{"formula": "CaAg4In2Ga", "sg": "R-3m", "xc": "r2SCAN", "spectral width of the indefinite-permittivity range [eV]": 0.00, "average interband ε₂ between 800 and 2500 nm": 42}
{"formula": "CaYFe2O6", "sg": "Pmn21", "xc": "r2SCAN+U shifted to the HSE06 gap", "na(589 nm)": 1.70, "refractive index along the b axis at 589 nm": 2.77, "refractive index for 589 nm light polarised parallel to the c-axis": 2.86}